Relaxed structures from a DFT study of these cases:
- a 2-atom Sn cluster on bare β-Si3N4(0001)
- a single Sn adatom on bare β-Si3N4(0001)
- a 3-atom Sn cluster on bare β-Si3N4(0001)
- a 4-atom Sn cluster on bare β-Si3N4(0001)
- a 5-atom Sn cluster on bare β-Si3N4(0001)
- a 6-atom Sn cluster on bare β-Si3N4(0001)

They can include metastable forms and reference structures, such as a clean host or a free molecule. Learned potentials proposed many of the starting structures, and made any amorphous part.

A slab (H18N60Si45Sn3), relaxed in r2SCAN+rVV10 with the first 60 atoms held:
126
Lattice="13.1581 0 0 -6.5791 11.3953 0 0 0 25.8" pbc="T T F"
H 10.907 0.976 2
H 6.859 1.36 2
H 1.971 1.461 2
H 4.328 4.775 2
H 0.28 5.159 2
H 8.55 5.26 2
H -2.251 8.573 2
H 6.859 8.957 2
H 1.971 9.058 2
H 4.547 1.866 2.36
H -0.658 2.726 2.36
H 9.269 3.005 2.36
H -2.032 5.664 2.36
H 5.922 6.525 2.36
H 2.69 6.803 2.36
H 4.547 9.463 2.36
H -0.657 10.323 2.36
H -3.889 10.601 2.36
N 8.772 0 3.197
Si 10.487 0.212 3.197
Si 7.731 1.379 3.197
Si 1.52 2.207 3.197
N -0.204 2.392 3.197
N 4.609 2.426 3.197
N 8.752 2.779 3.197
N 2.193 3.798 3.197
Si 3.908 4.011 3.197
Si 1.152 5.177 3.197
Si 8.099 6.006 3.197
N -1.97 6.225 3.197
N 6.376 6.19 3.197
N 2.173 6.577 3.197
N -4.386 7.597 3.197
Si -2.672 7.809 3.197
Si 7.731 8.975 3.197
Si 1.52 9.804 3.197
N -0.204 9.989 3.197
N 4.609 10.023 3.197
N -4.406 10.375 3.197
N 4.386 0 4.649
N 10.985 1.02 4.649
N 1.97 1.372 4.649
N 6.782 1.406 4.649
Si 5.059 1.591 4.649
Si -1.152 2.42 4.649
Si 9.251 3.586 4.649
N -2.193 3.798 4.649
N 4.406 4.818 4.649
N 0.203 5.205 4.649
N 8.549 5.171 4.649
Si -1.52 5.39 4.649
Si 5.427 6.218 4.649
Si 2.672 7.384 4.649
N 4.386 7.597 4.649
N -2.173 8.617 4.649
N 1.97 8.969 4.649
N 6.782 9.003 4.649
Si 5.059 9.188 4.649
Si -1.152 10.017 4.649
Si -3.908 11.183 4.649
Si 10.491 0.184 6.069
Si 7.742 1.394 6.095
Si 1.492 2.217 6.069
N -0.234 2.355 6.115
N 4.628 2.42 6.104
N 8.751 2.799 6.103
N 2.183 3.81 6.116
Si 3.913 3.995 6.093
Si 1.163 5.212 6.075
Si 8.082 6.006 6.097
N -1.925 6.21 6.118
N 6.357 6.175 6.106
N 2.165 6.623 6.119
N -4.372 7.599 6.116
Si -2.648 7.782 6.075
Si 7.751 8.992 6.07
Si 1.484 9.798 6.076
N -0.239 9.96 6.119
N 4.656 10.014 6.115
N -4.424 10.42 6.115
N 2.187 11.381 6.116
N 10.879 1.036 7.541
N 6.814 1.37 7.538
N 2.037 1.458 7.543
N 4.35 4.809 7.544
N 8.581 5.218 7.538
N 6.821 8.896 7.544
N 4.38 0.012 7.61
Si 5.091 1.585 7.572
Si -1.175 2.39 7.634
Si 9.244 3.61 7.577
N 10.96 3.788 7.611
N 0.23 5.137 7.551
Si -1.504 5.373 7.639
Si 5.405 6.197 7.578
Si 2.673 7.407 7.645
N 4.397 7.595 7.618
N -2.244 8.626 7.552
N 2.009 9.028 7.555
Si 5.095 9.183 7.637
Si -1.174 10.011 7.64
Si -3.923 11.217 7.634
Si 1.327 2.383 8.773
Si 1.376 5.248 8.797
Si -2.726 7.577 8.797
Si -5.176 9.048 8.77
Si 1.344 9.977 8.797
Si 3.844 11.356 8.771
N -0.254 2.356 9.037
N 4.688 2.452 9.018
N 8.68 2.832 9.009
Si 3.948 4.006 9.045
N 6.38 6.073 9.006
N -1.965 6.182 9.046
N 2.202 6.602 9.047
N -0.246 10.015 9.049
N 4.665 10.004 9.035
N -4.415 10.435 9.034
Si 7.685 1.431 9.063
Si 8.104 5.934 9.065
N -4.385 7.606 9.25
N 2.179 3.793 9.255
N 2.201 11.393 9.25
Sn 5.527 5.211 10.726
Sn 5.736 1.813 10.782
Sn 8.652 4.012 10.801

A slab (H18N60Si45Sn3), relaxed in r2SCAN+rVV10 with the first 60 atoms held:
126
Lattice="13.1581 0 0 -6.5791 11.3953 0 0 0 25.8" pbc="T T F"
H 10.907 0.976 2
H 6.859 1.36 2
H 1.971 1.461 2
H 4.328 4.775 2
H 0.28 5.159 2
H 8.55 5.26 2
H -2.251 8.573 2
H 6.859 8.957 2
H 1.971 9.058 2
H 4.547 1.866 2.36
H -0.658 2.726 2.36
H 9.269 3.005 2.36
H -2.032 5.664 2.36
H 5.922 6.525 2.36
H 2.69 6.803 2.36
H 4.547 9.463 2.36
H -0.657 10.323 2.36
H -3.889 10.601 2.36
N 8.772 0 3.197
Si 10.487 0.212 3.197
Si 7.731 1.379 3.197
Si 1.52 2.207 3.197
N -0.204 2.392 3.197
N 4.609 2.426 3.197
N 8.752 2.779 3.197
N 2.193 3.798 3.197
Si 3.908 4.011 3.197
Si 1.152 5.177 3.197
Si 8.099 6.006 3.197
N -1.97 6.225 3.197
N 6.376 6.19 3.197
N 2.173 6.577 3.197
N -4.386 7.597 3.197
Si -2.672 7.809 3.197
Si 7.731 8.975 3.197
Si 1.52 9.804 3.197
N -0.204 9.989 3.197
N 4.609 10.023 3.197
N -4.406 10.375 3.197
N 4.386 0 4.649
N 10.985 1.02 4.649
N 1.97 1.372 4.649
N 6.782 1.406 4.649
Si 5.059 1.591 4.649
Si -1.152 2.42 4.649
Si 9.251 3.586 4.649
N -2.193 3.798 4.649
N 4.406 4.818 4.649
N 0.203 5.205 4.649
N 8.549 5.171 4.649
Si -1.52 5.39 4.649
Si 5.427 6.218 4.649
Si 2.672 7.384 4.649
N 4.386 7.597 4.649
N -2.173 8.617 4.649
N 1.97 8.969 4.649
N 6.782 9.003 4.649
Si 5.059 9.188 4.649
Si -1.152 10.017 4.649
Si -3.908 11.183 4.649
N 8.763 0.011 6.115
Si 10.493 0.197 6.095
Si 7.743 1.411 6.074
Si 1.503 2.209 6.095
N -0.22 2.378 6.104
N 4.653 2.413 6.118
N 8.742 2.824 6.118
N 2.206 3.801 6.114
Si 3.929 3.984 6.074
Si 1.172 5.194 6.069
Si 8.064 6.001 6.074
N -1.924 6.218 6.114
N 6.342 6.159 6.117
N 2.156 6.621 6.114
N 8.767 7.584 6.115
Si -2.667 7.783 6.069
Si 7.74 8.989 6.095
Si 1.494 9.814 6.069
N -0.233 9.952 6.114
N 4.629 10.016 6.104
N -4.41 10.397 6.104
N 10.931 1.017 7.541
N 1.996 1.421 7.54
N 0.241 5.1 7.542
N -2.283 8.637 7.542
N 6.811 8.958 7.54
N 2.042 9.054 7.542
N 6.81 1.342 7.551
Si 5.076 1.577 7.639
Si -1.173 2.4 7.576
Si 9.255 3.608 7.64
N -2.182 3.798 7.612
N 4.335 4.827 7.55
N 8.591 5.227 7.551
Si -1.484 5.385 7.634
Si 5.406 6.211 7.639
Si 2.658 7.418 7.634
N 4.381 7.607 7.611
Si 5.087 9.179 7.575
Si -1.174 9.989 7.634
Si -3.914 11.211 7.575
N -2.199 11.386 7.612
Si 7.96 1.447 8.794
Si 3.853 3.779 8.794
Si 1.401 5.25 8.768
Si 7.924 6.171 8.793
Si -2.734 7.557 8.768
Si 1.332 9.984 8.768
N -0.208 2.292 9.008
N 4.618 2.389 9.044
N 8.78 2.805 9.044
N -1.915 6.205 9.033
N 6.338 6.202 9.043
N 2.161 6.636 9.033
N -0.249 9.952 9.033
N 4.697 10.067 9.01
N -4.489 10.43 9.009
Si 10.542 0.229 9.056
Si 1.508 2.151 9.056
Si 7.688 9.016 9.056
N 2.194 3.809 9.251
N -4.379 7.592 9.25
N 2.185 11.391 9.25
Sn 1.963 0.221 10.777
Sn 11.992 1.582 10.775
Sn 5.789 9.583 10.777

A slab (H18N60Si45Sn3), relaxed in r2SCAN+rVV10 with the first 60 atoms held:
126
Lattice="13.1581 0 0 -6.5791 11.3953 0 0 0 25.8" pbc="T T F"
H 10.907 0.976 2
H 6.859 1.36 2
H 1.971 1.461 2
H 4.328 4.775 2
H 0.28 5.159 2
H 8.55 5.26 2
H -2.251 8.573 2
H 6.859 8.957 2
H 1.971 9.058 2
H 4.547 1.866 2.36
H -0.658 2.726 2.36
H 9.269 3.005 2.36
H -2.032 5.664 2.36
H 5.922 6.525 2.36
H 2.69 6.803 2.36
H 4.547 9.463 2.36
H -0.657 10.323 2.36
H -3.889 10.601 2.36
N 8.772 0 3.197
Si 10.487 0.212 3.197
Si 7.731 1.379 3.197
Si 1.52 2.207 3.197
N -0.204 2.392 3.197
N 4.609 2.426 3.197
N 8.752 2.779 3.197
N 2.193 3.798 3.197
Si 3.908 4.011 3.197
Si 1.152 5.177 3.197
Si 8.099 6.006 3.197
N -1.97 6.225 3.197
N 6.376 6.19 3.197
N 2.173 6.577 3.197
N -4.386 7.597 3.197
Si -2.672 7.809 3.197
Si 7.731 8.975 3.197
Si 1.52 9.804 3.197
N -0.204 9.989 3.197
N 4.609 10.023 3.197
N -4.406 10.375 3.197
N 4.386 0 4.649
N 10.985 1.02 4.649
N 1.97 1.372 4.649
N 6.782 1.406 4.649
Si 5.059 1.591 4.649
Si -1.152 2.42 4.649
Si 9.251 3.586 4.649
N -2.193 3.798 4.649
N 4.406 4.818 4.649
N 0.203 5.205 4.649
N 8.549 5.171 4.649
Si -1.52 5.39 4.649
Si 5.427 6.218 4.649
Si 2.672 7.384 4.649
N 4.386 7.597 4.649
N -2.173 8.617 4.649
N 1.97 8.969 4.649
N 6.782 9.003 4.649
Si 5.059 9.188 4.649
Si -1.152 10.017 4.649
Si -3.908 11.183 4.649
Si 10.491 0.186 6.069
Si 7.74 1.392 6.096
Si 1.494 2.217 6.069
N -0.233 2.355 6.114
N 4.629 2.419 6.104
N 8.748 2.8 6.104
N 2.184 3.809 6.115
Si 3.914 3.995 6.096
Si 1.164 5.21 6.075
Si 8.082 6.008 6.096
N -1.926 6.211 6.118
N 6.359 6.177 6.104
N 2.164 6.622 6.118
N -4.372 7.599 6.114
Si -2.649 7.783 6.074
Si 7.751 8.993 6.069
Si 1.485 9.799 6.074
N -0.238 9.958 6.118
N 4.656 10.016 6.114
N -4.424 10.42 6.114
N 2.188 11.382 6.115
N 10.875 1.04 7.542
N 6.811 1.361 7.541
N 2.041 1.457 7.542
N 4.352 4.816 7.541
N 8.575 5.22 7.541
N 6.819 8.9 7.542
N 4.38 0.01 7.612
Si 5.086 1.582 7.576
Si -1.174 2.392 7.635
Si 9.244 3.614 7.576
N 10.959 3.789 7.613
N 0.231 5.14 7.551
Si -1.503 5.375 7.64
Si 5.406 6.199 7.575
Si 2.675 7.407 7.64
N 4.397 7.596 7.613
N -2.244 8.626 7.551
N 2.012 9.026 7.551
Si 5.094 9.183 7.634
Si -1.173 10.009 7.64
Si -3.921 11.216 7.635
Si 1.333 2.388 8.769
Si 1.381 5.246 8.795
Si -2.726 7.577 8.794
Si -5.178 9.048 8.769
Si 1.345 9.969 8.794
Si 3.844 11.356 8.769
N -0.249 2.354 9.034
N 4.696 2.47 9.009
N 8.668 2.833 9.009
N 6.37 6.092 9.009
N -1.96 6.187 9.045
N 2.201 6.605 9.045
N -0.242 10.001 9.045
N 4.664 10.003 9.034
N -4.417 10.434 9.034
Si 7.687 1.418 9.057
Si 3.963 4.026 9.056
Si 8.086 5.95 9.056
N 2.185 3.795 9.251
N -4.386 7.606 9.251
N 2.2 11.391 9.251
Sn 5.783 1.977 10.778
Sn 8.534 4.017 10.775
Sn 5.414 5.377 10.773

A slab (H18N60Si45Sn3), relaxed in r2SCAN+rVV10 with the first 60 atoms held:
126
Lattice="13.1581 0 0 -6.5791 11.3953 0 0 0 25.8" pbc="T T F"
H 10.907 0.976 2
H 6.859 1.36 2
H 1.971 1.461 2
H 4.328 4.775 2
H 0.28 5.159 2
H 8.55 5.26 2
H -2.251 8.573 2
H 6.859 8.957 2
H 1.971 9.058 2
H 4.547 1.866 2.36
H -0.658 2.726 2.36
H 9.269 3.005 2.36
H -2.032 5.664 2.36
H 5.922 6.525 2.36
H 2.69 6.803 2.36
H 4.547 9.463 2.36
H -0.657 10.323 2.36
H -3.889 10.601 2.36
N 8.772 0 3.197
Si 10.487 0.212 3.197
Si 7.731 1.379 3.197
Si 1.52 2.207 3.197
N -0.204 2.392 3.197
N 4.609 2.426 3.197
N 8.752 2.779 3.197
N 2.193 3.798 3.197
Si 3.908 4.011 3.197
Si 1.152 5.177 3.197
Si 8.099 6.006 3.197
N -1.97 6.225 3.197
N 6.376 6.19 3.197
N 2.173 6.577 3.197
N -4.386 7.597 3.197
Si -2.672 7.809 3.197
Si 7.731 8.975 3.197
Si 1.52 9.804 3.197
N -0.204 9.989 3.197
N 4.609 10.023 3.197
N -4.406 10.375 3.197
N 4.386 0 4.649
N 10.985 1.02 4.649
N 1.97 1.372 4.649
N 6.782 1.406 4.649
Si 5.059 1.591 4.649
Si -1.152 2.42 4.649
Si 9.251 3.586 4.649
N -2.193 3.798 4.649
N 4.406 4.818 4.649
N 0.203 5.205 4.649
N 8.549 5.171 4.649
Si -1.52 5.39 4.649
Si 5.427 6.218 4.649
Si 2.672 7.384 4.649
N 4.386 7.597 4.649
N -2.173 8.617 4.649
N 1.97 8.969 4.649
N 6.782 9.003 4.649
Si 5.059 9.188 4.649
Si -1.152 10.017 4.649
Si -3.908 11.183 4.649
N 8.787 0.009 6.126
Si 10.505 0.196 6.076
Si 7.746 1.407 6.072
Si 1.503 2.199 6.08
N -0.224 2.358 6.114
N 4.648 2.408 6.108
N 8.759 2.812 6.112
N 2.202 3.794 6.134
Si 3.942 3.977 6.11
Si 1.165 5.171 6.069
Si 8.081 5.997 6.111
N -1.918 6.204 6.126
N 6.357 6.196 6.091
N 2.159 6.587 6.083
N -4.382 7.593 6.134
Si -2.648 7.779 6.081
Si 7.753 9 6.068
Si 1.473 9.82 6.087
N -0.238 9.961 6.11
N 4.653 10.02 6.114
N -4.428 10.417 6.109
N 6.798 1.318 7.521
N 2.054 1.437 7.541
Si 5.377 6.241 7.533
Si 2.62 7.444 7.508
N -2.251 8.612 7.547
N 6.803 8.949 7.545
N 1.965 9.024 7.525
N 10.983 0.969 7.585
Si 5.058 1.551 7.624
Si 9.264 3.595 7.643
N -2.165 3.783 7.606
N 4.388 4.826 7.562
N 0.289 5.181 7.58
N 8.551 5.198 7.593
N 4.337 7.624 7.575
Si 5.087 9.175 7.591
Si -3.9 11.197 7.636
N -2.194 11.362 7.576
Si -1.124 2.402 7.66
Si -1.474 5.373 7.658
Si -1.153 9.99 7.657
Si 7.928 1.423 8.77
Si 1.447 2.416 8.787
Si 1.467 5.245 8.804
Si -2.692 7.566 8.805
Si -5.17 9.016 8.773
Si 3.777 11.364 8.792
N 6.345 6.405 8.897
N 4.636 2.345 9.017
N -0.143 2.434 9.024
N 8.788 2.753 9.016
Si 4.131 3.893 9.041
Si 7.972 6.01 9.011
N 2.238 6.676 9.009
Si 1.356 9.744 9.026
N -4.406 10.398 9.029
N -1.921 6.184 9.057
N -0.259 9.906 9.056
N 4.507 9.902 9.055
N 2.304 3.842 9.294
N -4.364 7.574 9.272
N 2.147 11.375 9.256
Sn 3.188 8.346 10.289
Sn 5.954 5.191 10.63
Sn 4.732 7.124 12.449

A slab (H18N60Si45Sn3), relaxed in PBEsol with the first 60 atoms held:
126
Lattice="13.1581 0 0 -6.5791 11.3953 0 0 0 25.8" pbc="T T F"
H 10.907 0.976 2
H 6.859 1.36 2
H 1.971 1.461 2
H 4.328 4.775 2
H 0.28 5.159 2
H 8.55 5.26 2
H -2.251 8.573 2
H 6.859 8.957 2
H 1.971 9.058 2
H 4.547 1.866 2.36
H -0.658 2.726 2.36
H 9.269 3.005 2.36
H -2.032 5.664 2.36
H 5.922 6.525 2.36
H 2.69 6.803 2.36
H 4.547 9.463 2.36
H -0.657 10.323 2.36
H -3.889 10.601 2.36
N 8.772 0 3.197
Si 10.487 0.212 3.197
Si 7.731 1.379 3.197
Si 1.52 2.207 3.197
N -0.204 2.392 3.197
N 4.609 2.426 3.197
N 8.752 2.779 3.197
N 2.193 3.798 3.197
Si 3.908 4.011 3.197
Si 1.152 5.177 3.197
Si 8.099 6.006 3.197
N -1.97 6.225 3.197
N 6.376 6.19 3.197
N 2.173 6.577 3.197
N -4.386 7.597 3.197
Si -2.672 7.809 3.197
Si 7.731 8.975 3.197
Si 1.52 9.804 3.197
N -0.204 9.989 3.197
N 4.609 10.023 3.197
N -4.406 10.375 3.197
N 4.386 0 4.649
N 10.985 1.02 4.649
N 1.97 1.372 4.649
N 6.782 1.406 4.649
Si 5.059 1.591 4.649
Si -1.152 2.42 4.649
Si 9.251 3.586 4.649
N -2.193 3.798 4.649
N 4.406 4.818 4.649
N 0.203 5.205 4.649
N 8.549 5.171 4.649
Si -1.52 5.39 4.649
Si 5.427 6.218 4.649
Si 2.672 7.384 4.649
N 4.386 7.597 4.649
N -2.173 8.617 4.649
N 1.97 8.969 4.649
N 6.782 9.003 4.649
Si 5.059 9.188 4.649
Si -1.152 10.017 4.649
Si -3.908 11.183 4.649
N 8.762 0.012 6.128
Si 10.493 0.203 6.103
Si 7.738 1.41 6.083
Si 1.508 2.206 6.104
N -0.217 2.377 6.11
N 4.654 2.414 6.124
N 8.74 2.824 6.124
N 2.208 3.801 6.128
Si 3.931 3.988 6.083
Si 1.169 5.192 6.076
Si 8.067 5.997 6.083
N -1.922 6.22 6.12
N 6.342 6.157 6.124
N 2.154 6.621 6.12
N 8.766 7.583 6.128
Si -2.668 7.787 6.076
Si 7.735 8.986 6.103
Si 1.498 9.812 6.076
N -0.232 9.95 6.12
N 4.63 10.019 6.11
N -4.413 10.395 6.11
N 10.928 1.025 7.554
N 6.803 1.34 7.562
N 2.003 1.418 7.554
Si -1.165 2.405 7.588
N -2.181 3.8 7.623
N 4.338 4.834 7.562
N 0.234 5.091 7.55
N 8.596 5.222 7.562
Si -1.492 5.391 7.644
Si 2.656 7.408 7.644
N 4.379 7.607 7.623
N -2.287 8.647 7.55
N 6.806 8.952 7.554
N 2.052 9.053 7.55
Si 5.079 9.184 7.588
Si -1.165 9.992 7.644
Si -3.914 11.201 7.588
N -2.198 11.385 7.623
Si 5.066 1.581 7.652
Si 9.255 3.597 7.652
Si 5.415 6.217 7.652
Si 7.962 1.441 8.806
Si 3.845 3.779 8.806
Si 1.402 5.247 8.777
Si 7.929 6.176 8.806
Si -2.736 7.558 8.777
Si 1.334 9.986 8.777
N -0.205 2.289 9.03
N 4.699 10.074 9.03
N -4.494 10.428 9.03
Si 10.543 0.243 9.078
Si 1.518 2.143 9.079
N 4.607 2.38 9.072
N 8.793 2.8 9.072
N -1.913 6.202 9.059
N 6.336 6.215 9.072
N 2.164 6.638 9.059
Si 7.676 9.009 9.079
N -0.252 9.951 9.059
N 2.189 3.807 9.287
N -4.377 7.596 9.287
N 2.187 11.388 9.287
Sn 1.933 0.208 10.804
Sn 12.015 1.567 10.804
Sn 5.793 9.617 10.805

A slab (H18N60Si45Sn3), relaxed in rev-vdW-DF2 with the first 60 atoms held:
126
Lattice="13.1581 0 0 -6.5791 11.3953 0 0 0 25.8" pbc="T T F"
H 10.907 0.976 2
H 6.859 1.36 2
H 1.971 1.461 2
H 4.328 4.775 2
H 0.28 5.159 2
H 8.55 5.26 2
H -2.251 8.573 2
H 6.859 8.957 2
H 1.971 9.058 2
H 4.547 1.866 2.36
H -0.658 2.726 2.36
H 9.269 3.005 2.36
H -2.032 5.664 2.36
H 5.922 6.525 2.36
H 2.69 6.803 2.36
H 4.547 9.463 2.36
H -0.657 10.323 2.36
H -3.889 10.601 2.36
N 8.772 0 3.197
Si 10.487 0.212 3.197
Si 7.731 1.379 3.197
Si 1.52 2.207 3.197
N -0.204 2.392 3.197
N 4.609 2.426 3.197
N 8.752 2.779 3.197
N 2.193 3.798 3.197
Si 3.908 4.011 3.197
Si 1.152 5.177 3.197
Si 8.099 6.006 3.197
N -1.97 6.225 3.197
N 6.376 6.19 3.197
N 2.173 6.577 3.197
N -4.386 7.597 3.197
Si -2.672 7.809 3.197
Si 7.731 8.975 3.197
Si 1.52 9.804 3.197
N -0.204 9.989 3.197
N 4.609 10.023 3.197
N -4.406 10.375 3.197
N 4.386 0 4.649
N 10.985 1.02 4.649
N 1.97 1.372 4.649
N 6.782 1.406 4.649
Si 5.059 1.591 4.649
Si -1.152 2.42 4.649
Si 9.251 3.586 4.649
N -2.193 3.798 4.649
N 4.406 4.818 4.649
N 0.203 5.205 4.649
N 8.549 5.171 4.649
Si -1.52 5.39 4.649
Si 5.427 6.218 4.649
Si 2.672 7.384 4.649
N 4.386 7.597 4.649
N -2.173 8.617 4.649
N 1.97 8.969 4.649
N 6.782 9.003 4.649
Si 5.059 9.188 4.649
Si -1.152 10.017 4.649
Si -3.908 11.183 4.649
N 8.764 0.012 6.129
Si 10.496 0.203 6.11
Si 7.739 1.411 6.089
Si 1.506 2.204 6.11
N -0.22 2.375 6.116
N 4.655 2.412 6.13
N 8.741 2.825 6.13
N 2.207 3.8 6.128
Si 3.931 3.988 6.089
Si 1.169 5.193 6.083
Si 8.067 5.997 6.089
N -1.922 6.217 6.127
N 6.34 6.158 6.13
N 2.156 6.623 6.127
N 8.766 7.584 6.128
Si -2.666 7.786 6.083
Si 7.734 8.989 6.11
Si 1.497 9.812 6.083
N -0.234 9.951 6.127
N 4.632 10.017 6.116
N -4.412 10.398 6.116
N 10.93 1.018 7.568
N 6.807 1.345 7.573
N 1.996 1.421 7.568
Si -1.165 2.4 7.6
N -2.181 3.798 7.631
N 4.339 4.828 7.573
N 0.241 5.098 7.563
N 8.59 5.223 7.573
N 4.38 7.607 7.631
N -2.285 8.638 7.563
N 6.811 8.957 7.568
N 2.044 9.055 7.563
Si 5.083 9.187 7.6
Si -3.919 11.204 7.6
N -2.199 11.385 7.631
Si 5.071 1.581 7.661
Si 9.253 3.601 7.661
Si -1.486 5.389 7.655
Si 5.413 6.213 7.661
Si 2.655 7.415 7.655
Si -1.17 9.988 7.655
Si 7.946 1.448 8.839
Si 3.859 3.79 8.84
Si 1.391 5.255 8.812
Si 7.931 6.159 8.839
Si -2.725 7.563 8.812
Si 1.333 9.973 8.812
N -0.207 2.296 9.048
N 4.692 10.066 9.048
N -4.485 10.426 9.048
Si 10.545 0.241 9.102
Si 1.516 2.141 9.102
N 4.613 2.38 9.087
N 8.79 2.805 9.087
N -1.91 6.196 9.077
N 6.333 6.21 9.087
N 2.168 6.644 9.077
Si 7.676 9.013 9.102
N -0.259 9.951 9.077
N 2.193 3.812 9.301
N -4.375 7.59 9.301
N 2.181 11.389 9.301
Sn 1.984 0.214 10.842
Sn 11.983 1.606 10.84
Sn 5.771 9.566 10.841

A slab (H18N60Si45Sn3), relaxed in PBEsol with the first 60 atoms held:
126
Lattice="13.1581 0 0 -6.5791 11.3953 0 0 0 25.8" pbc="T T F"
H 10.907 0.976 2
H 6.859 1.36 2
H 1.971 1.461 2
H 4.328 4.775 2
H 0.28 5.159 2
H 8.55 5.26 2
H -2.251 8.573 2
H 6.859 8.957 2
H 1.971 9.058 2
H 4.547 1.866 2.36
H -0.658 2.726 2.36
H 9.269 3.005 2.36
H -2.032 5.664 2.36
H 5.922 6.525 2.36
H 2.69 6.803 2.36
H 4.547 9.463 2.36
H -0.657 10.323 2.36
H -3.889 10.601 2.36
N 8.772 0 3.197
Si 10.487 0.212 3.197
Si 7.731 1.379 3.197
Si 1.52 2.207 3.197
N -0.204 2.392 3.197
N 4.609 2.426 3.197
N 8.752 2.779 3.197
N 2.193 3.798 3.197
Si 3.908 4.011 3.197
Si 1.152 5.177 3.197
Si 8.099 6.006 3.197
N -1.97 6.225 3.197
N 6.376 6.19 3.197
N 2.173 6.577 3.197
N -4.386 7.597 3.197
Si -2.672 7.809 3.197
Si 7.731 8.975 3.197
Si 1.52 9.804 3.197
N -0.204 9.989 3.197
N 4.609 10.023 3.197
N -4.406 10.375 3.197
N 4.386 0 4.649
N 10.985 1.02 4.649
N 1.97 1.372 4.649
N 6.782 1.406 4.649
Si 5.059 1.591 4.649
Si -1.152 2.42 4.649
Si 9.251 3.586 4.649
N -2.193 3.798 4.649
N 4.406 4.818 4.649
N 0.203 5.205 4.649
N 8.549 5.171 4.649
Si -1.52 5.39 4.649
Si 5.427 6.218 4.649
Si 2.672 7.384 4.649
N 4.386 7.597 4.649
N -2.173 8.617 4.649
N 1.97 8.969 4.649
N 6.782 9.003 4.649
Si 5.059 9.188 4.649
Si -1.152 10.017 4.649
Si -3.908 11.183 4.649
Si 10.501 0.191 6.082
Si 7.738 1.383 6.073
Si 1.506 2.199 6.086
N -0.229 2.356 6.122
N 4.653 2.414 6.117
N 8.753 2.793 6.118
N 2.196 3.792 6.136
Si 3.938 3.987 6.118
Si 1.159 5.166 6.072
Si 8.091 6.011 6.11
N -1.921 6.205 6.13
N 6.359 6.202 6.108
N 2.16 6.585 6.085
N -4.365 7.604 6.135
Si -2.634 7.794 6.095
Si 7.759 8.997 6.073
Si 1.482 9.803 6.104
N -0.231 9.967 6.115
N 4.659 10.011 6.128
N -4.419 10.42 6.119
N 2.206 11.394 6.135
N 6.801 1.316 7.532
N 2.062 1.437 7.547
Si 2.632 7.409 7.527
N 2.021 9.015 7.534
N 10.94 0.994 7.585
Si 9.242 3.621 7.598
N 10.966 3.771 7.643
N 4.342 4.846 7.555
N 0.245 5.138 7.561
N 8.588 5.218 7.554
Si 5.428 6.188 7.595
N -2.212 8.633 7.566
N 6.817 8.908 7.551
Si 5.108 9.175 7.614
N -2.176 11.389 7.621
Si 5.047 1.603 7.664
Si -1.13 2.394 7.664
Si -1.504 5.375 7.661
N 4.368 7.596 7.711
Si -1.109 10.023 7.681
Si -3.888 11.196 7.65
Si 7.909 1.348 8.792
Si 1.405 2.386 8.796
Si 1.418 5.198 8.792
Si -2.695 7.582 8.815
Si -5.142 9.024 8.771
Si 3.842 11.349 8.816
N 8.663 2.808 9.045
N 6.402 6.172 8.996
N 2.168 6.639 8.995
N -0.191 2.379 9.06
N 4.703 2.443 9.059
Si 4.077 3.975 9.094
Si 8.102 5.93 9.1
N -1.939 6.176 9.081
Si 1.454 9.687 9.085
N 4.605 9.918 9.085
N -0.165 9.978 9.062
N -4.41 10.427 9.056
N 2.242 3.804 9.309
N -4.354 7.595 9.286
N 2.213 11.377 9.32
Sn 3.413 8.096 10.259
Sn 5.417 5.511 10.776
Sn 8.495 4.032 10.89
